half-Heusler titanium cobalt antimonide(100) slab (space group F-43m, #216), half a layer of Co termination above TiSb | r2SCAN meta-GGA | E$_{vac}$ − E$_{F}$: 3.6 eV
D03 Fe$_{3}$Ga(100) slab, 2 Fe termination above FeGa | r2SCAN meta-GGA | E$_{vac}$ − E$_{F}$: 3.9 eV
Ba1 Co1 Mn1 O5 Y1(001) slab (space group Pm, #6), Ba termination above O | r2SCAN meta-GGA | E$_{vac}$ − E$_{F}$: 1.9 eV
Co1 Mn1(100) slab (space group Pm-3m, #221), Mn termination above Co | r2SCAN meta-GGA | E$_{vac}$ − E$_{F}$: 3.9 eV
Ti4CrSi3 (space group I4/mcm), (211) surface, ending in Ti over 2 Ti | r2SCAN meta-GGA | E$_{vac}$ − E$_{F}$: 3.5 eV
Mg4 P6 Rh7(110) slab (space group Im-3m, #229), half a layer of Rh termination above 2 P | r2SCAN meta-GGA | E$_{vac}$ − E$_{F}$: 4.6 eV
Co2FeGa (space group Fm-3m), (111) surface, ending in half a plane of Co over Ga | r2SCAN meta-GGA | E$_{vac}$ − E$_{F}$: 4.3 eV
O11 Sr4 Ti4(011) slab (space group Amm2, #38), half a layer of O termination above half a layer of O and Sr$_{2}$Ti$_{2}$O$_{2}$ | r2SCAN meta-GGA | E$_{vac}$ − E$_{F}$: 3.3 eV